According to DFT (r2SCAN), Bi substituting for Re (next to 4 S and 2 Se) in MoReS3Se (space group Pmm2) (1 in 4) (remark: doubtful: it includes the strain energy of another functional's geometry) has a substitution energy E_sub of 2.88 eV.
According to DFT (PBEsol), the Fe_{Zn} defect (site 2 of 3) in ordered Hg0.25Zn0.75Se0.5Te0.5 (space group R3m, No. 160) (1/12 substitution) (remark: doubtful: it includes the strain energy of another functional's geometry) has a substitution energy E_sub of 1.65 eV.
At the hybrid DFT (HSE06) level, the Ag_{Pt} defect in intermetallic MgPt2Ga (space group P4/mmm, No. 123) (1/16 substitution) shows a substitution energy E_sub of 1.94 eV.
At the DFT (r2SCAN) level, Te substituting for Ta in NiTa2O6 (space group P42/mnm) (1 in 8) (remark: doubtful) shows a substitution energy E_sub of 8.15 eV.
At the DFT (r2SCAN) level, Al substituting for B in CaYB2O6 (space group R-3) (1 in 8) shows a substitution energy E_sub of -0.20 eV.
At the r2SCAN+rVV10 level, the Na_{Sr} defect (site 2 of 2) in α-SrSiO3 (space group C2/c, No. 15) (1/6 substitution) shows a substitution energy E_sub of 6.05 eV.
At the hybrid DFT (HSE06) level, the Ga_{Si} defect (9-fold site) in hexagonal ScRuSi (1/9 substitution) shows a substitution energy E_sub of 0.59 eV.
At the OFR2 level, the Ag_{Ti} defect in titanium molybdenum antimonide Ti2MoSb (space group P4/mmm, No. 123) (1/16 substitution) shows a substitution energy E_sub of 1.91 eV.